Simulation summary

## AlMe2Cl adsorbed on a free monolayer of MoS2, 0.72 intact molecules per nm²
rev-vdW-DF2//r2SCAN+rVV10 results
remark: not checked against measurements; counts from the monomer, though the vapour can be largely dimers
adsorption energy, defined as E(adsorbate/surface) − E(surface) − E(free adsorbate): -0.54 eV

## diamond cubic Si (Fd-3m, #227), Al_Si-Pt_Si associate, charge 0, spin 1/2, about C1 symmetry, nucleus: Si with 3 Si at 2.34 to 2.36 Å and 1 Pt at 2.35 Å, with the most spin
PBEsol on HSE06 geometries results
remark: the isotropic part lacks core polarization
isotropic hyperfine constant a(²⁹Si): -40.8 MHz
silicon-29 dipolar hyperfine coupling constant (A∥ − A_iso)/2: -19.4 MHz

## CF3C(O)2CHC(O)CF(O)O adsorbed on the Cu(111) surface
rev-vdW-DF2 results
remark: this method missed its lab check
formation energy (gas-phase reference states: H2O, CH4, HF, H2): 11.10 eV

## Al substituting for Ti at the (113) twin boundary in C54 TiSi2, 1.4 solute atoms per nm², with a the shortest axis and c the longest
DFT (PBEsol) results
remark: not checked against measurements
ΔE_seg, most stable site, referenced to the like site in bulk TiSi2 (negative for binding): -1.33 eV

## beta-Si3N4, Sb_Si, q = +1, w/o free-carrier scattering, directional avg.
PBEsol (partly with r2SCAN force constants) + T-matrix and Boltzmann transport results
remark: the same calculation in r2SCAN missed its lab check on dopants that give free carriers; the defect's scattering is probably a little low; may not be converged in the phonon mesh; this method makes the pure crystal's conductivity far too high; a defect's relative effect may be much too large
critical defect concentration for a 10% drop in κL at 300 K: 2.8e+18 per cm³
critical defect concentration for a 50% drop in κL at 300 K: 4.6e+19 per cm³

## bare, unpassivated (-111) surface of the monoclinic polymorph of ZrO2, Si atom (in SiH3; bonded to 3 H, and to O of the surface) of reacted Si2H6 (split into SiH3 (on O) and SiH3 (on Zr)), adsorbate coverage of 0.75 per nm²
PBEsol ΔSCF on r2SCAN+rVV10 geometries results
remark: its lab check passed, but had no case like this; other products may be lower
silicon 2p3/2 ionisation energy referred to the adsorbate-free surface's vacuum level after calibration against a single measured line: 106.11 eV

## reaction 2 Ru(chd)(CO)3(g) + 6 SiH3Cl(g) → Ru2Si3(s) + 2 chd(g) + 3 SiCl2(g) + 6 CO(g) + 9 H2(g), chd: 1,3-cyclohexadiene
rev-vdW-DF2 results
remark: this method missed its lab check, putting depositions too far uphill
electronic energy of reaction: 5.92 eV
thermodynamic driving force as ΔG of reaction at 200 °C, each gas at 1 bar: -2.33 eV
thermodynamic driving force as ΔG of reaction at 300 °C, each gas at 1 bar: -3.87 eV
thermodynamic driving force as ΔG of reaction at 400 °C, each gas at 1 bar: -5.41 eV

## Σ83 [1-10](119) symmetric tilt GB in FCC Ir
DFT (PBEsol) results
remark: not checked against measurements
work of separation of the interface: 4.89 J/m²

## F loss from BFCl⁺ to give BCl⁺ in the gas phase
ωB97M-V//ωB97X-D3(BJ) results
remark: not checked against measurements
reaction energy for dissociation at 0 K: 7.51 eV

## gas-phase protolysis Rh(cod)Cp + HCOOH → Rh(HCOO)(cod) + CpH, cod: 1,5-cyclooctadiene
transition-state theory with Eckart tunneling on PW6B95-D3(BJ)//ωB97X-D3(BJ) results
remark: the same calculation in ωB97M-V missed its lab check on rates; part of the path wasn't followed, so the barrier may be higher
log10 k at 100 °C (high-pressure limit, k in cm³ molecule⁻¹ s⁻¹): -29.4
log10 k at 200 °C (high-pressure limit, k in cm³ molecule⁻¹ s⁻¹): -26.5
log10 k at 300 °C (high-pressure limit, k in cm³ molecule⁻¹ s⁻¹): -24.5
log10 k at 400 °C (high-pressure limit, k in cm³ molecule⁻¹ s⁻¹): -23.1

## α-cristobalite SiO2(101) surface with 2.4 OSi(CH3)3 and 2.4 OH groups per nm², C atom (in a molecule with no bond to the surface; bonded to H and 2 C) of intact adsorbed acetylacetone (enol), adsorbate coverage of 0.61 per nm²
r2SCAN on r2SCAN+rVV10 geometries results
remark: one of several forms of this termination; at best metastable, as a reacted form is lower
initial-state Bader charge of C (no core hole): 0.06 e
Bader charge on core-ionised C, counting the hole's positive charge: -1.27 e
change in adsorbate Bader electron population from the ground state to the core-hole state (overestimates electron transfer): 0.08

## OH-terminated amorphous HfO2 (6.7 OH nm⁻²), reaction [CH3S]* + HfCp(NMe2)3 → NMe2* + [CH3S]Hf(C5H5)(NMe2)2 (HfCp(NMe2)3 = (cyclopentadienyl)tris(dimethylamido)hafnium) at a full inhibitor layer of methanethiol (bound by MeSH + OH* → CH3S* + H2O; 3.3 per nm²), less one molecule per cell,, supercell area of 1.19 nm²
r2SCAN+rVV10 results
remark: one patch of a glass that a learned potential made
q_Bader of the reacting S atom at the transition state: -0.65 e
q_Bader of the reacting N atom at the transition state: -1.24 e